## MgCo3Mn6O16 (No. 156)
r2SCAN results
remark: not the ground state; doubtful
m_h* (harmonic average over directions): 3.185 m_0

## Al2B2SbAs3 (No. 8)
MACE-MPA-0 (machine-learned potential) results
lowest zone-center optical phonon frequency (negative if imaginary): 68.21 cm⁻¹